First-principles data

Crystal & Space group & System & Method & Remark & Distance from Gd to N (the 3 nearest N) [Å] & Stretching force constant between Gd and N (the 3 nearest N) [eV/Å²] & Distance from Gd to N (the 4th nearest N) [Å] & Stretching force constant between Gd and N (the 4th nearest N) [eV/Å²] \\
\hline
wurtzite GaN & P63mc & Gd on Ga's site, neutral & PBEsol & from a small supercell, whose images affect the defect strongly & 2.18 & 11.7 & 2.21 & 10.1 \\